{"formula": "amorphous GeSe2", "case": "one N2 molecule, at one cell's bottleneck, centred 2.4 Å from the nearest atom of the undisturbed glass, closest contact N to Se 2.90 Å", "xc": "r2SCAN on r2SCAN+rVV10 geometries", "remark": "not checked against measurements; a learned potential made the glass; the top is approximate, as no saddle converged", "permeation energy barrier ΔE_perm (top of the easiest pathway through the glass, with the free gas as zero) [eV]": 1.13}
{"formula": "As₂Se₃ in non-crystalline form", "case": "one CO molecule, at one supercell's bottleneck, with a closest C–Se contact of 3.00 Å and its centre 2.23 Å from the nearest atom of the empty host", "xc": "PBE0-D3(BJ) on r2SCAN+rVV10 geometries", "remark": "not checked against measurements; a learned potential made the glass; a lower path may be missing", "permeation energy barrier ΔE_perm (top of the easiest pathway through the glass, with the free gas as zero) [eV]": 0.73, "diffusion energy barrier ΔE_diff (top of the easiest pathway through the glass, with the lowest-energy site as zero) [eV]": 0.90}
{"formula": "amorphous GeSe", "case": "one He atom, at one cell's bottleneck, centred 2.15 Å from the nearest atom of the undisturbed glass, closest contact He to Se 2.60 Å", "xc": "r2SCAN on r2SCAN+rVV10 geometries", "remark": "not checked against measurements; a learned potential made the glass", "permeation energy barrier ΔE_perm (top of the easiest pathway through the glass, with the free gas as zero) [eV]": 0.61, "diffusion energy barrier ΔE_diff (top of the easiest pathway through the glass, with the lowest-energy site as zero) [eV]": 0.59}
{"formula": "WO₃ in non-crystalline form", "case": "one H2 molecule, at one supercell's bottleneck, with a closest H–O contact of 3.09 Å and its centre 3.17 Å from the nearest atom of the empty host", "xc": "rev-vdW-DF2 on r2SCAN+rVV10 geometries", "remark": "not checked against measurements; a learned potential made the glass; its cells are open ones, with large voids; a lower path may be missing; the top is approximate, as no saddle converged", "permeation energy barrier ΔE_perm (top of the easiest pathway through the glass, with the free gas as zero) [eV]": -0.06, "diffusion energy barrier ΔE_diff (top of the easiest pathway through the glass, with the lowest-energy site as zero) [eV]": 0.04}